Computed values

Q: What does rev-vdW-DF2//r2SCAN+rVV10 give for the reaction N(surface) + 3 HF(g) → 3 F(surface) + NH3(g) on initially clean NbN(100) with 7.7 nm⁻² of N replaced, each by 3 F (0.78 nm^2 surface supercell) (remark: not checked against measurements; a rebuilt layer, which a real surface needn't reach; r2SCAN+rVV10's magnetism here may be an artefact; the slab may be too thin)?
A: The coverage-averaged reaction energy, 0 → this coverage is -2.56 eV and the mean reaction energy between 5.2 nm⁻² and this coverage is -2.42 eV.

Task: estimate the HSE06 result for a near-interface H interstitial at HfO2 on GaAs(110) (0.0 Å into the GaAs from interface 2, the lower (110) face of GaAs against HfO2, bonded to 1 H at charge +1, bonded to 1 Hf at charge -1) (remark: one site in one model; one charge is only metastable; the defect moves or rebonds away from this site; this method missed its lab check).
Answer: thermodynamic charge-state transition energy (+1/0) from the valence band top of GaAs 1.27 eV, (+1/0) charge transition level below the CBM of GaAs -0.02 eV, ε(+1/0) − E_VBM, a-HfO2 4.36 eV and E_CBM(a-HfO2) − ε(+1/0) 1.19 eV

Task: estimate the r2SCAN+rVV10 result for the reaction O-AlMeCl* + H → O-AlCl(CH2)* + H2 (hydrogen abstraction by a radical; following O-H* + AlMe2Cl → O-AlMeCl* + CH4; the grafted Al is bonded to one O and one OH of the surface) on (101) face of α-cristobalite (SiO2) bearing 4.9 single silanols (≡Si–OH) per square nanometre (slab area 1.63 nm² per cell) (remark: charges from the smooth valence density).
Answer: Bader charge QB (reacting C, TS) -0.81 e

Q: What does PBEsol ΔSCF on HSE06 geometries give for an O atom (bonded to 3 Al at 1.71 to 1.84 Å; 2.3 Å from the defect's centre; 2.8 Å into the amorphous Al2O3 from the interface) at an O vacancy (charge +2; 2.6 Å into the amorphous Al2O3 from the interface) in a stack of a-Al2O3/a-SiO2 stack (remark: atoms' shifts narrowly missed their lab check; one small model of the interface; not converged with the cell's size)?
A: The O 1s BE shift vs. the same atom without the defect is 2.11 eV and the initial-state contribution to the O 1s core-level shift relative to the same atom without the defect is 2.29 eV.

Task: estimate the r2SCAN with semicore states result for a Ga atom (bonded to 4 O at 1.83 to 1.93 Å) (the higher in coupling of 2 such) in amorphous In-Ga-Zn oxide (In:Ga:Zn = 2:3:1) (defect-free, quenched sample 4) (remark: such values missed their lab check; a learned potential made the glass).
Answer: quadrupole interaction constant C_Q of the ⁷¹Ga nucleus 18.2 MHz

Task: estimate the RPBE result for Co substituting for Ni at the NiAl(110)/Si-terminated 3C-SiC(111) coincidence interface (solute coverage 1 atom per 1.16 nm², 10:14 coincidence cell, 10.9° rotation, SiC strained 1.4% and -0.6%) (remark: not checked against measurements; an idealized interface, with no sites tried inside the SiC).
Answer: energy of the solute at its most stable segregation site minus that on a substitutional site in bulk NiAl -0.15 eV

Q: What does r²SCAN give for a Ga atom (bonded to 4 O; 2.32 Å from the defect) at an O vacancy with two H 2.7 and 4.2 Å away (charge +2; as one H on metal and a hydroxyl; the missing O was bonded to 3 Ga; the metals nearest to the vacant site are Ga at 2.0 Å, Ga at 2.1 Å, Ga at 2.4 Å, Ga at 2.8 Å and Ga at 3.4 Å) in amorphous Ga-Zn oxide (Ga:Zn = 5:1) (remark: not checked against measurements; a learned potential made the glass; without the cell's charged background, about 0.2 eV higher per unit of positive charge; with the core hole its sign may differ)?
A: The Ga 1s binding energy shift in the initial-state approximation, relative to the Ga mean in the pristine film is 0.64 eV and the initial-state contribution to the Ga 1s binding energy shift, referenced to the same atom with no defect present is 0.29 eV.

Q: What does PBEsol + non-self-consistent spin-orbit coupling on rescaled r2SCAN geometries give for a free-standing 1.02 nm diameter [100] nanowire of HfN in Fm-3m (32 atoms per repeat, as Hf16N16)?
A: The density of states at the Fermi level is 0.596 states/(eV atom).

Q: What does HSE06 give for the Pt_Si point defect near the SiO2/Si(001) interface (3.6 Å deep in Si, measured from interface 1) (remark: one site in one model; shallow levels aren't counted)?
A: The thermodynamically stable charge state with the Fermi level at the Si valence band maximum is 0.00 e and the stable charge state at the Si CBM is -1 e.

Q: What does HSE06-D3(BJ)//r2SCAN+rVV10 give for the reaction GaEt3 → GaEt2* + Et* (dissociative adsorption) on bare HfO2(-111) in the monoclinic phase (periodic surface cell, 1.31 nm²) (remark: r2SCAN+rVV10 missed its lab check on barriers; a lower path may exist)?
A: The energy barrier measured from the adsorbed state is 0.50 eV, the transition state energy with respect to the isolated reactants is -1.52 eV, the reverse activation barrier Ea(rev) is 0.03 eV and the effective energy barrier (largest climb from any state to any later state on the path) is 0.50 eV.

Q: What does binary-encounter-Bethe (BEB) theory on G0W0 levels//ωB97X-D3(BJ) give for gaseous WHCl (name: chlorohydridotungsten) (remark: not checked against measurements)?
A: The total electron impact ionisation cross-section at 10 eV is 0.408 Å², the total electron impact ionisation cross-section at 12 eV is 1.14 Å², the total electron impact ionisation cross-section at 15 eV is 3.00 Å², the total electron impact ionisation cross-section at 20 eV is 5.61 Å², the total electron impact ionisation cross-section at 30 eV is 8.54 Å² and the total electron impact ionisation cross-section at 50 eV is 10.3 Å².

Q: What does CCSD(T)//ωB97X-D3(BJ) give for the gas-phase ligand exchange SnH(CH3)3 + SiH4 → SnH2(CH3)2 + SiH3CH3 (remark: not checked against measurements)?
A: The reaction enthalpy ΔHr (298 K) is -10.3 kJ/mol.

Q: What does harmonic transition-state theory on r2SCAN+rVV10//rev-vdW-DF2 give for the surface reaction WOCl4* → WOCl3* + Cl* on silicon-terminated tetragonal WSi2(112) precovered with 4.8 CH3/nm² (cell cross-section 1.24 nm^2) (remark: the same calculation in rev-vdW-DF2 missed its lab check on clean surfaces' barriers; includes a transfer of charge that depends on the cell, and is probably overstated; the surface itself rearranges; the layer rearranges into a higher form than its reference, and a lower one may exist; DFT didn't follow the whole path; may be too fast, as any rise to the separated fragments isn't counted)?
A: The lg(k_fwd/s⁻¹) at 200 °C is -1.7, the lg(k_fwd/s⁻¹) at 300 °C is 0.7 and the lg(k_fwd/s⁻¹) at 400 °C is 2.3.

Task: estimate the RPBE//rev-vdW-DF2 result for the reaction AlH(N(CH3)2)* → AlH* + N(CH3)2* on Al/Ru-terminated RuAl(110) (remark: this method puts whole depositions too far uphill).
Answer: reaction energy with each species adsorbed separately 1.37 eV

Task: estimate the r²SCAN result for an O atom (bonded to 2 Ga and 1 Zn; 3.18 Å from the defect) at interstitial H (charge -1; as H on metal; nearest metals Zn at 1.7 Å, Ga at 1.7 Å, Ga at 3.2 Å, Ga at 3.3 Å and Ga at 3.4 Å) in amorphous ternary oxide containing gallium and zinc in a mole ratio of 2 to 1 (remark: such values missed their lab check; a learned potential made the glass; usually not the lowest form at this charge; includes a lasting rearrangement of the glass; the sign means little, as η is near 1).
Answer: ¹⁷O quadrupolar coupling constant C_Q 5.65 MHz and asymmetry ηQ of the quadrupole coupling tensor 0.95

Q: What does HSE06 give for an O vacancy with added 2 F near the interface of SiO2 on the polar faces of 4H-SiC (0.7 Å from interface 2 on the amorphous SiO2 side, C-face (000-1) 4H-SiC/SiO2 interface) (remark: one site in one model; its depth differs with its charge)?
A: The integrated spin density in charge state -1 is 1 μ_B and the largest atomic Hirshfeld spin population, on C, charge state -1 is 0.60 μ_B.